Within MS-PBEl, Ta6CN2 (space group No. 162) is found to have a theoretical band gap of 0.00 eV.

Within rev-vdW-DF2, MoWS2Se2 (space group No. 8) (remark: doubtful: it includes the strain energy of another functional's geometry) is found to have a MoSSe–WSSe mixing energy (Cm endmembers as reference) of -5.852 meV per atom.